Computed values

* α-cristobalite SiO2(101) with 4.9 single silanols per nm², C atom (in C6H16O4V; bonded to H, O and 2 C; one of 2 alike) of the adsorbed product of the step O-VO(OiPr)2* + H2O → O-V(OH)2(OiPr)2* (earlier: VO(OiPr)3 binds at O-H and loses OiPr as iPrOH), coverage 0.61 per nm²: r2SCAN+rVV10 (remark: the product may have lower forms) length of the C–H bond 1.09 Å, length of the C–O bond 1.45 Å, C–C bond length 1.51 Å, Δz above the uppermost heavy atom of the adsorbate-free surface 2.3 Å
* clean monoclinic HfO2(-111) surface, C atom (in C4H10N; bonded to 3 H and C; one of 2 alike) of the adsorbed product of the step SiH2(NEt2)2 → SiH2(NEt2)* + NEt2*, coverage 0.76 × 10¹⁴ cm⁻²: r2SCAN+rVV10 (remark: the product may have lower forms) length of the C–H bond 1.09 Å, C–C bond length 1.53 Å, Δz above the uppermost heavy atom of the adsorbate-free surface 2.7 Å
* Ge(100)-(2×1), with one OH and one H on each dimer, and every OH on the same side of the row, C atom (in C2H5; bonded to 3 H and C) of reacted ZnEt2 (split into C2H6OZn (with OH from the slab, on O) and C2H5 (on Ge)), coverage 0.78 per nm²: r2SCAN+rVV10 (remark: other products may be lower) length of the C–H bond 1.09 Å, C–C bond length 1.52 Å, Δz above the uppermost heavy atom of the adsorbate-free surface 1.3 Å
* (0001)-oriented hexagonal La2O3 with a hydroxylated surface carrying 10.0 OH sites per nm², C atom (in C9H24HfN3; bonded to 3 H and C; one of 3 alike) of the adsorbed product of the step O-H* + Hf(NEtMe)4 → O-Hf(NEtMe)3* + HNEtMe, coverage 0.83 × 10¹⁴ cm⁻²: r2SCAN+rVV10 (remark: one of several forms of this termination; the surface is metastable, as it has a lower form; the product may have lower forms) length of the C–H bond 1.09 Å, C–C bond length 1.53 Å, Δz above the uppermost heavy atom of the adsorbate-free surface 3.9 Å
* clean bixbyite In2O3(111) surface, C atom (bonded to H and 2 C; one of 5 alike) of intact adsorbed aniline, coverage 0.56 × 10¹⁴ cm⁻²: r2SCAN+rVV10 length of the C–H bond 1.09 Å, min. C-C bond distance 1.39 Å, length of the longest carbon–carbon bond 1.40 Å, Δz above the uppermost heavy atom of the adsorbate-free surface 1.7 Å
* hydroxylated (-111) face of monoclinic-phase ZrO2 bearing 4.5 bridging OH groups per square nanometer, C atom (bonded to H and 2 C; one of 5 alike) of intact adsorbed PhSH, coverage 0.75 × 10¹⁴ cm⁻²: r2SCAN+rVV10 (remark: at best metastable, as a reacted form is lower) length of the C–H bond 1.08 Å, C–C bond length 1.39 Å, Δz above the uppermost heavy atom of the adsorbate-free surface 2.2 Å
* hydroxylated (0001) surface of α-Al2O3 with a bridging OH density of 15.3 nm⁻², C atom (in C2H5Ga; bonded to 2 H, C and Ga) of the adsorbed product of the step O-H* + O-GaEt2* → (O)2GaEt* + C2H6 (earlier: GaEt3 binds at O-H and loses Et as C2H6), coverage 0.73 × 10¹⁴ cm⁻²: r2SCAN+rVV10 (remark: the product may have lower forms) length of the C–H bond 1.09 Å, C–C bond length 1.53 Å, length of the C–Ga bond 1.96 Å, Δz above the uppermost heavy atom of the adsorbate-free surface 2.7 Å